DFT results

Formula & Symmetry & System & Theory & Remark & Result \\
\hline
Fe$_{3}$MnLa$_{4}$Si$_{4}$ & #115 & +4.5% biaxial strain in (110), no Poisson relaxation & PBEsol & - & mean density of states in a window of roughly ±0.4 eV centred on E$_{F}$ 0.984 states/eV per atom; spin polarisation in the vicinity of the Fermi level -14.48 %; largest atomic spin magnetic moment 1.153 Bohr magnetons; elastic strain energy 34.71 meV per atom; average in-plane stress (tensile positive) 5.721 GPa \\
Sn$_{4}$Ni$_{4}$Co$_{3}$ & #156 & - & r2SCAN & - & mean density of states in a window of roughly ±0.4 eV centred on E$_{F}$ 0.667 states/eV per atom; spin polarisation in the vicinity of the Fermi level -40.92 %; largest atomic spin magnetic moment 1.423 Bohr magnetons \\
Ti$_{5}$TlS$_{8}$ & #12 & +2.4% biaxial strain in (001), no Poisson relaxation & PBEsol & - & mean density of states in a window of roughly ±0.4 eV centred on E$_{F}$ 0.624 states/eV per atom; elastic strain energy 10.03 meV per atom; average in-plane stress (tensile positive) 3.738 GPa \\
GeSSe & #156 & - & r²SCAN+rVV10 & - & mean density of states in a window of roughly ±0.4 eV centred on E$_{F}$ 0.152 states/eV per atom \\
Mn$_{5}$Nb$_{5}$Si$_{6}$ & #157 & - & PBEsol & - & mean density of states in a window of roughly ±0.4 eV centred on E$_{F}$ 0.813 states/eV per atom; spin polarisation in the vicinity of the Fermi level -7.38 %; largest atomic spin magnetic moment 2.715 Bohr magnetons \\
GeFeH2 & Cmmm & - & PBEsol & - & mean density of states in a window of roughly ±0.4 eV centred on E$_{F}$ 0.546 states/eV per atom; largest atomic spin magnetic moment 1.853 Bohr magnetons \\
NiCo$_{3}$Si$_{8}$ & #221 & under uniaxial strain of +2% in the [110] direction & PBEsol & - & mean density of states in a window of roughly ±0.4 eV centred on E$_{F}$ 0.295 states/eV per atom; elastic strain energy 3.099 meV per atom; uniaxial stress σ (positive in tension) 4.189 GPa \\
Ta4RhAl11 & C222 & - & LAK & - & mean density of states in a window of roughly ±0.4 eV centred on E$_{F}$ 0.355 states/eV per atom \\
Mn$_{5}$C$_{2}$ & #15 & under biaxial strain of +3% in the (001) plane & PBE & - & mean density of states in a window of roughly ±0.4 eV centred on E$_{F}$ 1.149 states/eV per atom \\
ScGa$_{2}$B$_{3}$P$_{6}$ & #156 & - & PBE & doubtful & mean density of states in a window of roughly ±0.4 eV centred on E$_{F}$ 0.220 states/eV per atom \\
Co$_{6}$HfGe$_{4}$Si$_{2}$ & #187 & - & PBEsol & - & mean density of states in a window of roughly ±0.4 eV centred on E$_{F}$ 0.674 states/eV per atom \\
ζ-Zn$_{13}$Fe & - & - & SCAN & - & mean density of states in a window of roughly ±0.4 eV centred on E$_{F}$ 0.277 states/eV per atom \\